With PBEsol on HSE06 geometries, we obtain for interstitial B in monoclinic HfO2 [P21/c] (charge -2, spin 1/2, about C1 symmetry, nucleus: Hf with 7 O at 2.02 to 2.40 Å and 1 B at 2.66 Å, 2.66 Å from the atom with the most spin) (remark: this charge is never the stable one) a Voronoi atomic spin population ρ of 0.031 electrons.
Calculations on a substitutional tantalum dopant in diamond-cubic Ge [Fd-3m, cubic] (spin state with total moment 1 μB for defect charge 0 and 2 μB for defect charge -1) with r2SCAN (remark: such energies were too low in their lab check) yield a vertical transition energy for radiative electron capture, initial charge state 0 of 0.28 eV, a vertical photoionization energy for electron emission from charge state -1 of 0.34 eV, an Eem^vert (h⁺ capture, initial q = -1) of 0.11 eV and a vertical optical transition energy for hole ionization at q = 0 of 0.17 eV.
Calculations on an isolated Tc⁰–Cs⁰ atom pair (lowest electronic state found, head-on collision, vs. center-of-mass energy) with scalar-relativistic PBE0 (remark: not checked against measurements) yield a classical turning point at 1 eV of 2.179 Å, a classical turning point at 3 eV of 1.992 Å, a classical turning point at 10 eV of 1.765 Å, a classical turning point at 30 eV of 1.525 Å, a classical turning point at 100 eV of 1.240 Å and a classical turning point at 300 eV of 0.978 Å.
Calculations on Mo(CO)6 adsorbed on a full inhibitor layer of butyl(dimethylamino)dimethylsilane (bound by SiMe2(nBu)(NMe2) + H* → SiC6H15* + C2H7N; 2.1 per nm²), less one molecule per cell, on a-SiO₂ with an OH site density of 4.1 sites/nm² (lateral cell area: 1.45 nm²) with transition-state theory on r2SCAN+rVV10 (remark: not checked against measurements; one patch of a glass that a learned potential made; the slab has a lower form; with estimated vibrations) yield an Arrhenius Ea for molecular desorption at 250 °C of 0.48 eV, a log10 of the prefactor of molecular desorption in s⁻¹ at 250 °C of 16.4, a 150 °C rate constant for desorption as the intact molecule, as log10(k/s⁻¹) of 10.7, a 250 °C rate constant for desorption as the intact molecule, as log10(k/s⁻¹) of 11.8 and a 350 °C rate constant for desorption as the intact molecule, as log10(k/s⁻¹) of 12.6.
With r2SCAN+rVV10, we obtain for MeOH adsorbed on hydroxylated rutile SnO2(110), with 4.7 terminal OH and 4.7 bridging OH per nm² (non-dissociative adsorption, θ = 0.78 nm⁻²) (remark: not checked against measurements; depends on the slab's thickness) an E_ads (negative for stable adsorption) of -0.67 eV.
With DD-RSH-CAM, we obtain for an indium-for-hafnium substitution in zircon-type HfSiO₄ (remark: a lower state may be missing; the carriers may be the host's own; a charge may not be stable; this method missed its lab check) a (2-/1-) level relative to the valence band maximum of 8.22 eV and a (2-/1-) level's depth below the conduction band minimum of 0.65 eV.
Calculations on polar orthorhombic HfO₂ whose cation sites are 6.25% Y and 3.12% Ce, with 1.56% of the O sites vacant to compensate (fully relaxed at zero stress, one Hf₂₉Y₂CeO₆₃ special quasirandom structure, uniform switching path that exchanges the polar and spacer layers) with LDA (remark: not checked against measurements) yield an energy offset of the reversed-polarization state from the starting state, without dopant migration of 22.8 meV per formula unit and a spontaneous polarization Ps (half the switched charge along c) of 49.0 μC/cm².
With ωB97X-D3(BJ), we obtain for the exchange reaction MoCl₅(g) + AlH₃(g) → MoHCl₄(g) + AlH₂Cl(g) a new Mo–H bond length in the first product of 1.64 Å, a Mayer bond order of the new Mo-H bond in the first product of 0.92, a charge on Mo in the first product from Hirshfeld population analysis of 0.61 e, a d(Al–Cl) of the new bond in the second product of 2.10 Å, a Mayer bond order of the new Al-Cl bond in the second product of 1.18 and an Al Hirshfeld charge (product 2) of 0.52 e.
Calculations on the hydrogen-vacancy pair (Hᵢ–v_Se) in zinc-blende ZnSe [F-43m, cubic] (charge +1, C2v symmetry, local vibrational mode: the 2nd highest of 3, a bend or wag of H across its bonds to Zn and Zn) with r2SCAN yield a H→D isotope shift of the defect's harmonic vibrational frequency of -221.7 cm-1 and a harmonic frequency ratio r = ω(H)/ω(D) for deuterium substitution of the defect's hydrogen of 1.404.
With r2SCAN+rVV10, we obtain for a Pca2_1 ZrO₂ (110) slab in vacuum (8 cation layers) (polar axis [001], 3 added O (peroxo) per side per 37 Å² cell) (remark: not checked against measurements) a mean bond length of peroxide O bound to 3 cations (at the surface) of 2.18 Å and a mean Bader charge of peroxide O bound to 3 cations (at the surface) of -0.80 e.
With r2SCAN, we obtain for an O atom (bonded to 3 In and 1 Zn; 2.95 Å from the defect) at interstitial H (charge -1; as H on metal; nearest metals In at 1.8 Å, Zn at 2.3 Å, Zn at 2.7 Å, Zn at 2.9 Å and Zn at 3.0 Å) in amorphous In-Zn-O with In:Zn = 1:1 (remark: such values missed their lab check; a learned potential made the glass; usually not the lowest form at this charge; includes a lasting rearrangement of the glass) an oxygen-17 quadrupolar coupling C_Q of 3.30 MHz and a quadrupolar asymmetry parameter ηQ of 0.35.
With ωB97M-V/C-PCM//B3LYP-D4, we obtain for the aqueous-phase reaction of CH₃COOH with Si(CH₃)₃(OSiH₃) to form Si(CH₃)₃(OC(O)(CH₃)) and SiH₃(OH) (in pure water, 1 M undissociated molecules, continuum solvation only) (remark: checked against only a few measurements) a free-energy change ΔG from reactants to products at 25 °C of 20.9 kJ/mol.
With r2SCAN+rVV10 with PBEsol's Born charges and ε∞, we obtain for Ca-substituted perovskite SrTiO₃ (3 Ca on Sr sites per 8 formula units) (one quasi-random cell, stress-free, space group Pm, pseudocubic axes a ≤ b ≤ c, single domain at 0 K and fixed strain) (remark: this method missed its lab check; the perovskite cell's tilts and polarity may come from its cation order; a very soft mode makes the permittivity uncertain along one axis; the cell is polar, so this may be a frozen ferroelectric's response; omits the quantum motion that keeps real SrTiO3 non-polar) an average static dielectric constant of 262, an a-axis static dielectric constant of 485, a static εr along b of 194 and a static dielectric constant along c of 107.
With transition-state theory on rev-vdW-DF2//r2SCAN+rVV10 (no better than guessing on published processes), we obtain for the initial uptake of MoCl5 after the inhibitor tris(dimethylamino)(methyl)silane (100 Pa; a full layer wherever it stays) on bare Mo(110) vs. amorphous Si₃N₄ (4.3 nm⁻² NH₂, 4.3 nm⁻² NH) (p_precursor = 10 Pa) (remark: this method missed its lab check on sticking probabilities; first steps on ideal surfaces, not a film's selectivity; one patch of a glass that a learned potential made; the slab has a lower form; this approach missed its lab check on selectivity; uptake on Mo(110) may be too high; uptake on Si3N4 may be too high) a log10 of the relative uptake rate on Mo(110) versus Si₃N₄ at 250 °C of 0.0.
With r2SCAN-D4/SMD//B3LYP-D4 with 12 explicit outer waters, we obtain for the complexation reaction [MoF₅(H₂O)] + F⁻ ⇌ [MoF₆]⁻ + H₂O in aqueous solution (remark: the same calculation in ωB97M-V/SMD missed its lab check; the method's mean absolute error on like measurements is 1.9 log units) a common logarithm of the equilibrium binding constant at 25 °C of -0.4.
Calculations on an In atom (neighbours O at 2.08, 2.09, 2.18, 2.21 and 2.23 Å; nearest metal Ga at 3.08 Å; 4.6 Å from the defect) at an O vacancy (charge +1; the missing O was bonded to 1 In, 1 Ga and 1 Zn; nearest metals Ga at 1.7 Å, Zn at 2.1 Å, In at 2.4 Å, Zn at 3.0 Å and Ga at 3.5 Å) in amorphous-phase InGaZnO₄ with HSE06 on r2SCAN geometries (remark: not checked against measurements; a learned potential made the glass; this method's Ga and In couplings were 30 to 70% too small in two measured radicals; the isotropic part lacks core polarization; this form is never the stable one in HSE06) yield an isotropic hyperfine parameter a for In-115 of 44.3 MHz, a ¹¹⁵In A-tensor principal value (smallest by absolute value) of 42.3 MHz, a middle eigenvalue of the In-115 hyperfine matrix (ordered by magnitude) of 42.6 MHz and a ¹¹⁵In hyperfine coupling tensor principal component (largest in magnitude) of 47.9 MHz.
With DD-r2SCAN, we obtain for the manganese-boron pair (Mnᵢ–B_Si) in Si-I (most stable configuration of each charge state) a relaxation volume of the defect with charge 0 of -10.8 Å^3, a minimum dE_f/dε over defect orientations for biaxial tensile strain in the (001) plane, charge state 0 of 71 meV/%, a biaxial strain coefficient of the defect formation energy ((001) plane, tensile positive), highest value over all orientations, charge state 0 of 91 meV/%, a strain derivative of the defect formation energy for uniaxial stress along [110] (tensile strain positive), charge state 0, minimum over defect orientations of 22 meV/% and a rate of change of the formation energy with uniaxial-stress tensile strain along [110], q = 0, highest value over orientations of 51 meV/%.
With r2SCAN ΔSCF on r2SCAN+rVV10 geometries, we obtain for a Cl atom (in ClHSi; bonded to Si, and to Ru of the surface) of reacted SiH3Cl (split into ClHSi (on O and Ru) and 2 × H (on Ru)) on (2×2)-O/Ru(0001) (0.25 ML, hcp hollow) (0.99 nm⁻² coverage) (remark: its lab check passed, but had no case like this; other products may be lower) a Cl 2p3/2 BE (vs. EF, one-point calibration to experiment) of 198.94 eV.
Calculations on the band of the less bonded N-H stretch of hydrogen-bonded NH2 bonded to Mo and Si (one mode per cell) at the reacting site after the step Mo(CO)6 → Mo(CO)5* + CO on β-Si₃N₄(0001) with NH₂ and NH coverages of 6.0 and 6.0 nm⁻² (lateral cell size 1.5 nm²) with PBEsol (remark: the product may have lower forms) yield an average length of the stretching bonds of 1.035 Å.
With transition-state theory on RPBE, we obtain for a single Cu adatom on the Co(0001) surface whose outermost layer is one-quarter Cr (remark: not checked against measurements; the added element's arrangement is assumed) a single-path hopping rate in the most favorable direction at 25 °C of 1.4e+07 s⁻¹, a single-path hopping rate in the most favorable direction at 100 °C of 1.6e+08 s⁻¹, a single-path hopping rate in the most favorable direction at 250 °C of 2.3e+09 s⁻¹ and a single-path hopping rate in the most favorable direction at 400 °C of 1e+10 s⁻¹.
With r2SCAN+rVV10, we obtain for Hf₀.₂₅Zr₀.₇₅O₂ in the polar orthorhombic phase (space group Pca2_1, No. 29) with uncompensated V_O on 4.69% of O sites (stress-free, single Zr₂₄Hf₈O₆₁ special quasirandom structure, collective polarization reversal through the nonpolar tetragonal intermediate) an average displacement of the anions with respect to the cations of 0.631 Å and a mean effective charge of an anion over its switching displacement of -1.97 e.
Calculations on the conversion of adsorbed NH₂ and adsorbed oxygen into adsorbed NH and adsorbed OH on W(110) with harmonic transition-state theory on optB88-vdW//rev-vdW-DF2 (remark: the same calculation in rev-vdW-DF2 missed its lab check on barriers) yield a log10 k_fwd (s⁻¹ per site, unit coverages) at 200 °C of 1.9, a log10 k_fwd (s⁻¹ per site, unit coverages) at 300 °C of 3.8, a log10 k_fwd (s⁻¹ per site, unit coverages) at 400 °C of 5.2 and a lg(k_rev/s⁻¹) at 300 °C, site-normalised, unit coverages of 6.3.
Calculations on thermal Rh ALD on Rh(111) using a CpRh(CO)2/O₂/CH₃OH pulse sequence (doses: 10 Pa for 2 s then 100 Pa for 10 s then 100 Pa for 10 s, with 5 s purges) with a mean-field microkinetic model on r2SCAN+rVV10//rev-vdW-DF2 (worse than guessing on published processes) (remark: this model missed its lab check; depends on steps whose barriers are unknown; the model has no sink for the precursor's carbon, so any that stays limits growth; the slab's lower magnetic state isn't used; self-limited growth) yield a net growth per cycle (GPC) of Rh at 300 °C of 9.3 atoms/nm² and a net growth per cycle (GPC) of Rh at 400 °C of 6.3 atoms/nm².
Calculations on a gadolinium-for-carbon substitution in 3C-SiC [F-43m, cubic] (q = +3, Gd displaced from the lattice site after relaxation) with PBEsol (remark: from a small supercell, whose images affect the defect strongly) yield a minimum principal value of the onsite force-constant tensor Φii of the gadolinium atom of 7.6 eV/Å², a middle eigenvalue of the on-site force-constant matrix of Gd of 18.9 eV/Å² and an on-site force constant of Gd along the stiffest direction of 30.0 eV/Å².
With r2SCAN-D4//ωB97X-D3(BJ), we obtain for the gas-phase reaction e + TaCl₅ → TaCl₄ + Cl⁺ + 2e (remark: not checked against measurements) a thermochemical threshold at 0 K of 16.80 eV.
Calculations on a Zn atom (bonded to 4 O at 1.94 to 1.99 Å) (the higher in coupling of 2 such) in amorphous In-Ga-Zn-O (In:Ga:Zn = 1:1:4) (undefected host, quenched structure no. 3) with HSE06 on r2SCAN geometries (remark: such values missed their lab check; a learned potential made the glass) yield a ⁶⁷Zn quadrupolar coupling constant C_Q of 15.8 MHz.
Calculations on carbon in an interstitial position in t-Te with r2SCAN+rVV10 (remark: the spin is unsure; a lower state may be missing) yield a m_loc(C), q = -1, PAW-sphere projection of 0.28 μB.
Calculations on the 8.9°[111] (0 1 -1)/(1 5 -6) ATGB in fcc Cu with LAK + Landauer transport (remark: the same calculation in r2SCAN missed its lab check; a lower structure may exist; may depend on the cell's size; may not be converged) yield an area-normalized resistance of 0.0541 fΩ m², a mean electron reflectivity seen from the (0 1 -1) grain of 6.14 %, a mean electron reflectivity seen from the (1 5 -6) grain of 5.73 % and a ballistic Landauer conductance per unit area of 1.096 ×10¹⁵ S/m².
With B2GP-PLYP-D3(BJ)//ωB97X-D3(BJ), we obtain for the gas-phase dissociative ionization e⁻ + Si(allyl)H3 → Si(allyl)H2⁺ + H + 2 e⁻ (remark: not checked against measurements) a thermochemical threshold at 0 K of 10.32 eV.
Calculations on a surface Ni atom (bonded to H and 4 Si, and to Si of the adsorbate; 0.1 Å above the adsorbate-free surface's top heavy atom) beside reacted trisilylamine (split into H7NSi3 (on Ni and Si), H (on Si) and H (on Ni)) on bare (010) surface of NiSi (space group Pnma, b < a and b < c) (0.89 nm⁻² coverage) with r2SCAN ΔSCF on r2SCAN+rVV10 geometries (remark: its lab check passed, but had no case like this; the thin slab distorts; the surface is metastable, as it has a lower form; other products may be lower) yield a binding energy offset of the nickel 2p3/2 photoemission peak from the substrate's own peak of -0.50 eV, an initial-state contribution to the Ni 2p3/2 core-level shift relative to the substrate peak of -0.44 eV and a screening component of the substrate-referenced nickel 2p3/2 binding-energy shift of -0.06 eV.
Calculations on a selenium-for-oxygen substitution in bixbyite In₂O₃ [Ia-3, cubic] with r2SCAN with HSE06 band edges (remark: such peaks were too low in GaN) yield a peak photon energy emitted if hole capture by the 0 charge state is radiative of 0.79 eV.
With ωB97M-V//ωB97X-D3(BJ), we obtain for the gas-phase dissociation MeNHNH2⁺ → N2H3 + CH3⁺ (parent molecule: methylhydrazine) (remark: not checked against measurements) a dissociation energy (T = 0 K) of 5.01 eV.